Simulation summary

At the r2SCANh level, triclinic UW4Te11O48 in P-1, #2 shows a calculated band-gap energy of 3.34 eV. At the r2SCAN+U level, triclinic Y5W4Mo2O26 in P-1, #2 shows a ΔE vs. competing phases of 52 meV atom⁻¹. According to r2SCAN+rVV10, monoclinic ScMoAs22Te12Se24 in Pm, #6 has a magnetic moment of 0.00 μB per atom. According to r2SCAN+rVV10, monoclinic Mg4Sc5In3S16 in P2, #3 has a density of 3.21 g/cm3, a ΔE vs. competing phases of 16 meV atom⁻¹ and an E_coh of 4.72 eV atom⁻¹. At the r²SCAN level, monoclinic Sc5GeSe5 in C2/m, #12 shows a magnetic moment of 0.00 μB per atom. According to r²SCAN, monoclinic V3B7 in C2/m, #12 has a density of 4.95 g/cm3, a ΔE vs. competing phases of 28 meV atom⁻¹, an E_coh of 6.38 eV atom⁻¹ and a D(E_F) of 0.35 per eV per atom. According to HSE06, trigonal CaMgPCl in P-3m1, #164 has a heat of formation of -1.63 eV atom⁻¹. At the r²SCAN level, rhombohedral Ti6Ru7Al (4-3-11) in R-3, #148 shows a surface formation energy of 3.10 J m-2. At the r²SCAN level, trigonal Th2Pa2O9 (10-10) in P-3m1, #164 shows a surface formation energy of 1.14 J m-2. At the r²SCAN level, tetragonal MnFe6Hg in P4/nmm, #129 (remark: the magnetic order is undecided) shows a magnetic moment of 2.48 μB per atom. According to r²SCAN, orthorhombic K2BaAu4 in Immm, #71 has a density of 7.77 g/cm3 and a ΔE vs. competing phases of 29 meV atom⁻¹. At the r²SCAN level, orthorhombic TbCoGe2 (111) in Cmcm, #63 (NM calculation) shows a surface formation energy of 1.34 J m-2. At the r²SCAN level, monoclinic K3SrCaY3Mn4O16 in P21, #4 shows a heat of formation of -2.69 eV atom⁻¹. At the r²SCAN level, tetragonal Pd2PtAl6 in I4/mcm, #140 shows a heat of formation of -0.59 eV atom⁻¹. At the r2SCAN+U level, a neutral nickel monovacancy in tetragonal Ni7FeO8 in I4/mmm, #139 (Ni-rich limit) shows a formation energy E_f of 0.39 eV. At the r2SCAN+rVV10 level, the (110) surface of Ag6Al8S15 in F23 shows a surface formation energy of 0.31 J m-2. According to r²SCAN, orthorhombic SnIr2O6 in Pmma, #51 (remark: the magnetic order is undecided) has a magnetic moment of 0.00 μB per atom. At the r²SCAN level, cubic Li5IrPd4In6 (110) in F-43m, #216 (remark: on (110), C next to Li, H to Ir and Li) shows an activation barrier E_a for dissociative adsorption of CH4(g) calculated with the r2SCAN functional of 1.46 eV, a dissociation barrier of adsorbed CH4 (r2SCAN) of 1.68 eV and a r2SCAN transition-state energy for CH4 dissociation of 1.46 eV. At the PBEsol level, VNi2Be in P63/mmc shows a modulus of rigidity (G) of 67 GPa and an elastic modulus of 182 GPa. According to HSE06, rhombohedral GaGePN4 in R3, #146 has a V/N of 11.4 A^3/atom. According to r²SCAN, monoclinic CsRb5BaBi4Zr4O18 in P2/m, #10 has a bulk elastic modulus of 55 GPa. According to r²SCAN, monoclinic Ge2Sb in C2/m, #12 has a modulus of rigidity (G) of 25 GPa and an elastic modulus of 62 GPa. At the r²SCAN level, rhombohedral Zr2Fe3Ni (10-11) in R-3m, #166 shows a surface formation energy of 2.36 J m-2. According to r2SCAN+U, triclinic RbK6Mo3O13 in P-1, #2 has a bulk elastic modulus of 23 GPa.